m-HfO2, point defect Re(Hf), charge +2, spin 1/2, about C1 symmetry, nucleus: O with 1 Re at 2.00 Å and 3 Hf at 2.20 to 2.33 Å, 2.0 Å from the atom with the most spin; r2SCAN on HSE06 geometries (remark: in a test radical the isotropic part was over 25% off the all-electron value); Fermi contact hyperfine coupling a_iso of ¹⁷O: -4.09 MHz; ¹⁷O dipolar hyperfine coupling T (A∥ = a_iso + 2T): -5.31 MHz